Simulation summary

[HLE17] Zr3TiO8 (I-42m): electron effective mass = 3.36 m_e
[r2SCAN+D3(BJ)] WSSe (P-6m2), (0001) biaxial strain, ε∥ = +1%, ε⊥ = 0: electron effective mass = 0.41 m_e
[HSE12s] Fe2CoNiGe8 (Immm), (010) in-plane biaxial strain of -0.8%: magnetic moment = 0.2 μB/atom
[MACE-MPA-0 (machine-learned potential)] NiCu4Al2 (I4mm): lowest optical phonon at the zone centre (negative if imaginary) = 103.2 cm⁻¹
[r2SCAN+rVV10] BAsH5Br (Cmc2_1): electron effective mass = 0.89 m_e
[HSE06 hybrid DFT] TaVPt8 (Cmmm), constrained to the ZrTaPt8 lattice: theoretical band gap = 0.0 eV
[PBEsol+D3] CsNa2Bi (Fm-3m): volume = 33 Å³/atom
[GW (G₀W₀@HSE06)] LiAs3O8 (C2/m): theoretical band gap = 4.6 eV
[rigid-ion Morse (force field)] NiAs-type BaO, (11-20) in-plane biaxial strain of -1.6%: energy relative to the unstrained cell = 3.235 meV/atom, mean in-plane stress, positive in tension = -1.537 GPa
[DFT-LDA] CsNa2AsSe4 (I-42m): volume = 30 Å³/atom
[HSE06 hybrid DFT] Ti5Ru3 (Im-3m): density of states within about 0.2 eV of the Fermi level = 0.378 states/eV per atom, spin polarisation near the Fermi level = 35.26 %, shear modulus (Hill average) = 102.4 GPa, Young's modulus (Hill average) = 263.1 GPa, elastic constant C11 = 380.7 GPa, elastic constant C12 = 114.7 GPa
[DFT (PBEsol)] Y2InAlN4 (C2/m): volume = 12 Å³/atom
[r2SCAN meta-GGA] Co7Al (Fm-3m): formation energy = -0.1 eV/atom
[HSE12s] Mg2NiAg (Fm-3m): lowest optical phonon at the zone centre (negative if imaginary) = 95.71 cm⁻¹
[PBEsol+DMFT] MnBAsO (Pmc2_1): largest lasting moment of a d shell in the paramagnet = 4.531 μB, largest instantaneous moment of a d shell = 4.586 μB
[r2SCAN meta-GGA] Ta5Mn4Fe (P4/mmm), at 16 GPa: magnetic moment = 0.1 μB/atom